DFT results

compound; symmetry; system; method; remark; result
Cr2Mn; No. 63; -1.6% (010) biaxial strain; CHGNet 0.3.0 (machine-learned potential); -; "energy relative to the unstrained cell 3.483 meV/atom; mean in-plane stress, positive in tension -3.160 GPa"
B3 BeTe; -; ε_[001] = -0.5%, uniaxial; PET-MAD-S 1.6 (machine-learned potential); -; "energy relative to the unstrained cell 0.011 meV/atom; uniaxial stress, positive in tension -0.189 GPa"
ilmenite-type NiTiO3; -; ε_[0001] = -1%, uniaxial; SevenNet-l3i5 (machine-learned potential); not the ground state; "energy relative to the unstrained cell 0.577 meV/atom; uniaxial stress, positive in tension -1.772 GPa"
rhombohedral Bi2Se3; No. 166; -4.5% strain along [0001], no Poisson relaxation; rVV10; -; "energy relative to the unstrained cell 10.48 meV/atom; uniaxial stress, positive in tension -2.701 GPa"
Al2BAs3; No. 156; ε_[0001] = +0.5%, uniaxial; N12; -; "energy relative to the unstrained cell 0.249 meV/atom; uniaxial stress, positive in tension 0.901 GPa"
In2Ga2SSe3; Pm; -3% biaxial strain in the (001) plane, other dimensions held; r2SCAN+D4; -; "energy relative to the unstrained cell 17.14 meV/atom; mean in-plane stress, positive in tension -3.700 GPa"
In4NPAs2; No. 156; under biaxial strain of +3% in the (10-10) plane, other dimensions fixed; SevenNet-0 (machine-learned potential); -; "energy relative to the unstrained cell 14.96 meV/atom; mean in-plane stress, positive in tension 3.007 GPa"
Zn4SSe3; No. 121; ε_[001] = +2%, uniaxial; LDA; -; "energy relative to the unstrained cell 1.442 meV/atom; uniaxial stress, positive in tension 1.105 GPa"
BaSb2Al2O7; R32; -1.2% uniaxial strain along [11-20]; PET-OMat-S (machine-learned potential); -; "energy relative to the unstrained cell 0.680 meV/atom; uniaxial stress, positive in tension -1.004 GPa"
HgPbSe2; P-4m2; +1% biaxial strain in the (110) plane; mBEEF; -; "energy relative to the unstrained cell 0.487 meV/atom; mean in-plane stress, positive in tension 0.245 GPa"
NbVO5; Pmn21; +2.4% biaxial strain in the (001) plane; r²SCAN; -; "energy relative to the unstrained cell 7.272 meV/atom; mean in-plane stress, positive in tension 3.505 GPa"
wurtzite-derived Mg2PN3; -; +1% (100) biaxial strain; r²SCAN; -; "energy relative to the unstrained cell 1.838 meV/atom; mean in-plane stress, positive in tension 3.007 GPa"
AlSb; No. 194; +1% (0001) biaxial strain; r²SCAN; doubtful; energy relative to the unstrained cell 0.973 meV/atom
ZrNiGe half-Heusler; -; under biaxial strain of +3% in the (001) plane, other dimensions fixed; LDA; -; "energy relative to the unstrained cell 31.11 meV/atom; mean in-plane stress, positive in tension 9.969 GPa"
Be2PN3; No. 36; ε_[001] = +1.5%, uniaxial; rMS-RPBEl; -; "energy relative to the unstrained cell 2.716 meV/atom; uniaxial stress, positive in tension 7.771 GPa"
InAl2P3; I-4m2; +2% biaxial strain in the (001) plane, other dimensions held; r²SCAN; -; "energy relative to the unstrained cell 9.864 meV/atom; mean in-plane stress, positive in tension 3.456 GPa"